Relaxed structures from a DFT study of Ru(EtCp)2 adsorbed on bare Rh(111)

They can include metastable forms and reference structures, such as a clean host or a free molecule. Learned potentials proposed many of the starting structures, and made any amorphous part.

A slab (C14H18Rh64Ru), relaxed in r2SCAN+rVV10 with the first 32 atoms held:
97
Lattice="10.7142 0 0 -5.3571 9.2788 0 0 0 30" pbc="T T F"
Rh 0 1.546 5
Rh 2.679 1.546 5
Rh 5.357 1.546 5
Rh 8.036 1.546 5
Rh -1.339 3.866 5
Rh 1.339 3.866 5
Rh 4.018 3.866 5
Rh 6.696 3.866 5
Rh -2.679 6.186 5
Rh 0 6.186 5
Rh 2.679 6.186 5
Rh 5.357 6.186 5
Rh -4.018 8.506 5
Rh -1.339 8.506 5
Rh 1.339 8.506 5
Rh 4.018 8.506 5
Rh 1.339 0.773 7.187
Rh 4.018 0.773 7.187
Rh 6.696 0.773 7.187
Rh 9.375 0.773 7.187
Rh 0 3.093 7.187
Rh 2.679 3.093 7.187
Rh 5.357 3.093 7.187
Rh 8.036 3.093 7.187
Rh -1.339 5.413 7.187
Rh 1.339 5.413 7.187
Rh 4.018 5.413 7.187
Rh 6.696 5.413 7.187
Rh -2.679 7.732 7.187
Rh 0 7.732 7.187
Rh 2.679 7.732 7.187
Rh 5.357 7.732 7.187
Rh 0.011 0.001 9.337
Rh 8.037 0.004 9.32
Rh -1.327 2.314 9.335
Rh 1.35 2.307 9.347
Rh 6.677 2.316 9.335
Rh -0.002 4.632 9.318
Rh 2.673 4.636 9.331
Rh 5.35 4.643 9.33
Rh -2.684 4.656 9.334
Rh 1.324 6.962 9.333
Rh 4.014 6.96 9.332
Rh -0.014 9.275 9.349
Rh 3.999 2.304 9.362
Rh -4.014 6.982 9.363
Rh -1.341 6.973 9.357
Rh -2.678 9.277 9.364
Rh -0.054 1.572 11.475
Rh 5.366 1.58 11.488
Rh 8.019 1.556 11.48
Rh -1.354 3.877 11.48
Rh 1.317 3.899 11.473
Rh 4.013 3.885 11.486
Rh 6.691 3.869 11.488
Rh -2.701 6.156 11.488
Rh -0.015 6.162 11.534
Rh 2.669 6.187 11.492
Rh 5.333 6.176 11.486
Rh 1.361 8.527 11.498
Rh 3.981 8.507 11.466
Rh -4.061 8.504 11.644
Rh 2.662 1.585 11.688
Rh -1.299 8.483 11.667
C -3.35 8.257 13.632
C -1.968 8.801 13.605
C 1.089 0.077 13.651
C 3.245 0.996 13.672
C 1.854 1.344 13.705
Ru 0.256 7.636 13.679
H 2.715 6.003 13.879
H 0.074 0.015 14.029
H -3.566 7.266 14.018
H 4.031 1.63 14.071
H 0.309 2.784 14.08
H 6.512 1.629 14.188
H 1.947 3.41 14.219
H 2.91 8.669 14.215
C 1.316 2.542 14.442
C 2.024 6.627 14.439
H -1.33 8.353 14.431
C 2.154 8.039 14.66
H 7.962 1.589 15.184
C 6.873 1.673 15.222
H 0.487 5.168 15.181
C 0.871 6.176 15.161
C 1.114 8.47 15.537
H 6.631 2.659 15.622
C 0.326 7.305 15.837
C 1.286 2.284 15.953
C 6.253 0.571 16.073
H 5.177 0.739 16.184
H 0.65 1.428 16.191
H 2.29 2.072 16.329
H 0.9 3.151 16.493
H -0.563 7.299 16.454
H 6.666 0.613 17.09

The free adsorbate (C14H18Ru), relaxed in r2SCAN+rVV10:
33
C14H18Ru
Ru -0.027 -1.09 -0.161
C -2.051 -0.782 -0.899
C -1.606 0.409 -0.239
C -1.542 1.778 -0.836
C -2.873 2.521 -0.704
C -1.35 0.063 1.128
C -1.622 -1.328 1.303
C -2.058 -1.851 0.048
H -2.331 -0.852 -1.94
H -0.748 2.349 -0.347
H -1.265 1.698 -1.891
H -3.673 1.974 -1.206
H -2.813 3.517 -1.146
H -3.154 2.629 0.345
H -1.016 0.746 1.895
H -1.523 -1.885 2.222
H -2.343 -2.873 -0.149
C 1.81 -0.376 -1.085
C 2.083 -0.721 0.279
C 2.65 0.167 1.342
C 2.289 1.638 1.184
C 1.802 -2.118 0.423
C 1.361 -2.629 -0.836
C 1.364 -1.549 -1.77
H 1.921 0.603 -1.524
H 2.312 -0.198 2.316
H 3.742 0.061 1.34
H 1.205 1.765 1.169
H 2.686 2.047 0.254
H 2.695 2.229 2.005
H 1.914 -2.686 1.335
H 1.077 -3.648 -1.045
H 1.084 -1.609 -2.81

A slab (C14H18Rh64Ru), relaxed in rev-vdW-DF2 with the first 32 atoms held:
97
Lattice="10.7806 0 0 -5.3903 9.3363 0 0 0 30.186" pbc="T T F"
Rh 0 1.556 5.031
Rh 2.696 1.556 5.031
Rh 5.39 1.556 5.031
Rh 8.086 1.556 5.031
Rh -1.347 3.89 5.031
Rh 1.347 3.89 5.031
Rh 4.043 3.89 5.031
Rh 6.737 3.89 5.031
Rh -2.696 6.224 5.031
Rh 0 6.224 5.031
Rh 2.696 6.224 5.031
Rh 5.39 6.224 5.031
Rh -4.043 8.559 5.031
Rh -1.347 8.559 5.031
Rh 1.347 8.559 5.031
Rh 4.043 8.559 5.031
Rh 1.347 0.778 7.232
Rh 4.043 0.778 7.232
Rh 6.737 0.778 7.232
Rh 9.433 0.778 7.232
Rh 0 3.112 7.232
Rh 2.696 3.112 7.232
Rh 5.39 3.112 7.232
Rh 8.086 3.112 7.232
Rh -1.347 5.447 7.232
Rh 1.347 5.447 7.232
Rh 4.043 5.447 7.232
Rh 6.738 5.447 7.232
Rh -2.696 7.78 7.232
Rh 0 7.78 7.232
Rh 2.696 7.78 7.232
Rh 5.39 7.78 7.232
Rh 0.009 0.001 9.397
Rh 2.694 0 9.425
Rh 8.085 0.005 9.38
Rh -1.338 2.331 9.393
Rh 1.356 2.324 9.407
Rh 4.022 2.319 9.423
Rh 6.718 2.331 9.394
Rh -2.702 4.684 9.394
Rh -0.003 4.664 9.38
Rh 2.689 4.666 9.39
Rh 5.383 4.672 9.392
Rh -4.04 7.025 9.422
Rh -1.351 7.017 9.418
Rh 1.332 7.007 9.395
Rh 4.038 7.004 9.39
Rh -0.015 9.334 9.41
Rh -0.053 1.581 11.545
Rh 1.327 3.923 11.543
Rh 4.005 8.56 11.538
Rh 5.4 1.588 11.561
Rh 8.07 1.565 11.551
Rh -1.361 3.9 11.553
Rh 4.037 3.909 11.559
Rh 6.732 3.893 11.561
Rh -2.716 6.194 11.56
Rh -0.012 6.202 11.611
Rh 2.689 6.224 11.559
Rh 5.366 6.215 11.558
Rh 1.368 8.579 11.574
Rh -1.308 8.535 11.736
Rh -4.085 8.557 11.708
Rh 2.678 1.595 11.755
C 1.091 0.08 13.729
C 3.253 1.002 13.75
C -3.378 8.313 13.708
C -1.993 8.861 13.679
C 1.857 1.35 13.789
Ru 0.242 7.705 13.757
H 2.72 6.086 13.995
H 0.07 0.014 14.113
H -3.594 7.318 14.102
H 4.044 1.637 14.157
H 0.31 2.798 14.183
H 6.538 1.688 14.342
H 1.962 3.419 14.329
H 2.895 8.763 14.354
C 1.323 2.545 14.543
H -1.354 8.408 14.514
C 2.012 6.704 14.554
C 2.128 8.121 14.784
H 0.471 5.22 15.274
C 0.848 6.238 15.258
H 7.968 1.623 15.388
C 6.869 1.705 15.394
C 1.067 8.542 15.649
H 6.613 2.688 15.815
C 0.28 7.365 15.93
C 1.291 2.271 16.056
C 6.225 0.58 16.203
H 5.137 0.75 16.291
H 0.644 1.412 16.29
H 2.3 2.048 16.436
H -0.622 7.347 16.541
H 0.907 3.143 16.607
H 6.611 0.6 17.24

A slab (C14H18Rh64Ru), relaxed in vdW-DF2 with the first 32 atoms held:
97
Lattice="11.1738 0 0 -5.5869 9.6768 0 0 0 31.287" pbc="T T F"
Rh 0 1.612 5.214
Rh 2.794 1.612 5.214
Rh 5.587 1.612 5.214
Rh 8.381 1.612 5.214
Rh -1.396 4.032 5.214
Rh 1.396 4.032 5.214
Rh 4.19 4.032 5.214
Rh 6.983 4.032 5.214
Rh -2.794 6.451 5.214
Rh 0 6.451 5.214
Rh 2.794 6.451 5.214
Rh 5.587 6.451 5.214
Rh -4.19 8.871 5.214
Rh -1.396 8.871 5.214
Rh 1.396 8.871 5.214
Rh 4.19 8.871 5.214
Rh 1.396 0.806 7.495
Rh 4.19 0.806 7.495
Rh 6.983 0.806 7.495
Rh 9.777 0.806 7.495
Rh 0 3.226 7.495
Rh 2.794 3.226 7.495
Rh 5.587 3.226 7.495
Rh 8.381 3.226 7.495
Rh -1.396 5.645 7.495
Rh 1.396 5.645 7.495
Rh 4.19 5.645 7.495
Rh 6.983 5.645 7.495
Rh -2.794 8.064 7.495
Rh 0 8.064 7.495
Rh 2.794 8.064 7.495
Rh 5.587 8.064 7.495
Rh -1.39 2.417 9.726
Rh 6.966 2.414 9.722
Rh 2.777 4.838 9.727
Rh 5.58 4.84 9.725
Rh -2.798 4.856 9.723
Rh -1.392 7.285 9.75
Rh 1.383 7.265 9.749
Rh 4.181 7.27 9.727
Rh -0.022 9.66 9.748
Rh 2.783 9.664 9.749
Rh 2.791 0 9.753
Rh 1.411 2.41 9.759
Rh 4.162 2.398 9.764
Rh 0.005 4.856 9.751
Rh -4.184 7.285 9.759
Rh -5.572 9.668 9.76
Rh -0.065 1.646 11.944
Rh 5.612 1.642 11.965
Rh 8.369 1.628 11.98
Rh -1.413 4.038 11.982
Rh 4.204 4.009 11.983
Rh 6.987 4.029 11.98
Rh 1.39 4.053 11.977
Rh -2.8 6.409 11.962
Rh 2.957 6.357 11.985
Rh 5.61 6.441 11.98
Rh 4.165 8.864 11.982
Rh -0.087 6.417 12.07
Rh -1.425 8.901 12.068
Rh 1.382 8.977 12.053
Rh 2.751 1.649 12.233
Rh -4.238 8.873 12.185
Ru 1.57 7.174 13.851
C -1.944 9.21 14.189
C 3.403 0.984 14.317
C -3.267 8.57 14.276
C -4.268 9.588 14.347
C 1.994 1.23 14.411
H -3.41 7.537 14.557
H -1.073 8.752 14.635
H 4.163 1.674 14.662
H -5.275 9.442 14.712
H 8.95 0.759 14.807
H 0.336 2.55 14.795
H 1.911 3.318 14.899
C 1.365 2.403 15.139
H 3.243 5.277 15.484
H 6.545 0.551 15.579
H 3.997 7.85 15.568
C 2.589 6.117 15.655
C 2.989 7.491 15.703
C 8.668 0.878 15.858
H 0.56 5.178 15.89
C 1.173 6.064 15.866
C 1.828 8.303 15.939
H 8.543 1.946 16.046
C 0.711 7.405 16.044
C 7.362 0.123 16.17
H -0.309 7.693 16.249
H 9.493 0.521 16.482
C 1.369 2.182 16.676
H 0.815 1.279 16.945
H 2.39 2.078 17.053
H 7.095 0.29 17.222
H 0.902 3.028 17.187
